GaInAl₂N₄ [C2/m, No. 12], -1.5% uniaxial strain along [001]
functional: HSE06 hybrid DFT
longest Al–X distance (X = first-shell neighbor): 2.118 Å
avg. transverse strain εT: 0.345 %

IrNiCu3Al5 [Cm]
functional: r2SCAN meta-GGA
enthalpy of formation: -0.46 eV per atom

Hg₃SSe₂ [P3m1, No. 156], +2% uniaxial strain along [0001], other dimensions held
functional: DFT (PBEsol)
strain energy: 2.864 meV/atom
σ_uniaxial (tensile > 0): 1.679 GPa

InGa₇Te₂Se₆ [P3m1, No. 156], +0.8% biaxial strain in the (0001) plane
functional: r2SCAN+D3(BJ)
strain energy: 1.024 meV/atom
average in-plane normal stress (+ tensile, − compressive): 0.845 GPa